formula & space group & case & method & result \\
\hline
wurtzite ZnO & - & - & HSE06 & on-site force constant of O along the softest direction 12.5 eV/Å²; O self-force constant in the principal direction of intermediate stiffness 13.2 eV/Å²; on-site force constant of O along the stiffest direction 13.2 eV/Å² \\
α-Al₂O₃ & R-3c, #167 & - & PBEsol & on-site force constant of O along the softest direction 11.6 eV/Å²; O self-force constant in the principal direction of intermediate stiffness 18.5 eV/Å²; on-site force constant of O along the stiffest direction 23.9 eV/Å² \\
ZnInGaO₄ & R3m, #160 & ordered model, O site coordinated by 1 Ga and 3 Zn & r2SCAN & on-site force constant of O along the softest direction 13.1 eV/Å²; O self-force constant in the principal direction of intermediate stiffness 13.1 eV/Å²; on-site force constant of O along the stiffest direction 13.5 eV/Å² \\
zinc blende GaAs & F-43m, #216 & point defect Oᵢ, in the q = -2 charge state & PBEsol & diagonal element of the isotropic on-site force-constant matrix of O 8.9 eV/Å² \\